| crystal | symmetry | system | method | remark | result |
|---|---|---|---|---|---|
| a Si dangling bond (backed by three N) near the interface of Si3N4 on the polar faces of Al0.25Ga0.75N | - | 5.1 Å into the amorphous Si3N4 from interface 2, the N face, (000-1), of Al0.25Ga0.75N against Si3N4, total charge +1, reaction: Si-H + H on an anion → bare Si + H2 | DFT-HSE06 | one path at one site in one model; the H2 is bound to the site; the reactants have a lower arrangement; not checked against measurements | ΔE‡ (forward) 1.88 eV; energy of the final state relative to the initial state 1.30 eV |
| O vacancy in the vicinity of the a-Al2O3/a-ZrO2 interface | - | interface 1, depth 1.8 Å into a-ZrO2, 4 zirconium neighbors | TASK | one site in one model; a lower structure may be missing; the same calculation in HSE06 missed its lab check | effective electron correlation energy, U_eff, of the defect in charge state +1 0.15 eV |
| pristine Mo(110) | - | Cl atom (bonded to Ta) of intact adsorbed TaCl5, at a coverage of 0.89/nm² | r2SCAN on r2SCAN+rVV10 geometries | at best metastable, as a reacted form is lower; a charge-transfer final state, so the main line may lie higher | Cl Bader charge (core-hole state, incl. hole charge) 0.01 e; ΔN_Bader of the adsorbate (core-hole state minus ground state, overestimates charge transfer) 0.86 |
| corundum (Al2O3) | - | diffusion of interstitial indium, path: the lowest for long-range travel, charge +3 | DFT-HSE06 | not checked against measurements | migration barrier 3.50 eV; activation volume for migration (positive when the barrier increases with pressure) 6.6 Å³; strain derivative of the migration barrier for biaxial strain in the (001) plane (tensile positive) 247 meV/%; (∂Em/∂ε)_min over orientations, uniaxial stress along [100], tension positive 59 meV/%; largest (most positive) strain coefficient of the migration energy among orientations, under uniaxial tension along [100] 118 meV/% |
| Al(CH3CH(CH2)CH3)(iPr-amd) adsorbed on Al/Ni-terminated NiAl(110) | - | iPr-amd: N,N'-diisopropylacetamidinate | optB88-vdW//rev-vdW-DF2 | the same calculation in rev-vdW-DF2 missed its lab check | E_f (vs. Al(s), CH4(g), NH3(g), H2(g)) 5.99 eV |
| the gas-phase dissociation In(PH3)⁺ → In + PH3⁺ | - | - | ωB97M-V//ωB97X-D3(BJ) | not checked against measurements | D(0 K) 4.69 eV |
| alpha-Ta2C | P-3m1 | r2SCAN structure | r2SCAN+SOC | - | ρλ along the a axis at constant λ 34.3 ×10⁻¹⁶ Ω m²; product of bulk resistivity and electron mean free path for current along c, with constant mean free path 25.1 ×10⁻¹⁶ Ω m²; resistivity-mean free path product ρλ in the constant-λ approximation (from the orientationally averaged conductivity) 30.6 ×10⁻¹⁶ Ω m² |
| clean MgO(100) | - | ligand transfer O* + CCl4 → O-CCl3* + Cl*, which hands Cl to a top Mg atom (originally bonded to 5 O), cell area 1.41 nm² | rev-vdW-DF2//r2SCAN+rVV10 | not checked against measurements | adsorption energy before reaction (negative if bound) -0.40 eV |
| non-crystalline In2O3 | - | In atom (with a share of the trapped electrons; neighbours O at 2.07, 2.11 and 2.16 Å; nearest metal In at 2.80 Å; 1.76 Å from the defect) at an O vacancy (charge 0; the missing O was bonded to 4 In; nearest metals In at 1.8 Å, In at 2.0 Å, In at 2.6 Å, In at 3.0 Å and In at 3.7 Å) | DFT-r2SCAN | a learned potential made the glass; it may ionize in a larger cell | number of s electrons gained within the atom's sphere on introducing the defect 0.11 |
| gaseous SeO2Cl2⁺ | - | doublet, cation of: dichlorodioxoselenium | ωB97X-D3(BJ) | - | bond angle ∠(O–Se–O) 108 ° |
| gaseous InCl(NH3) | - | name: amminechloroindium | ωB97M-V//ωB97X-D3(BJ) | - | ground state multiplicity M 1 |
| gas-phase dissociative ionization e⁻ + AlMe2(hfac) → AlMe(hfac) + CH3⁺ + 2 e⁻ | - | hfac: hexafluoroacetylacetonato | r2SCAN-D4//ωB97X-D3(BJ) | not checked against measurements | thermochemical threshold Eth(0 K) 12.54 eV |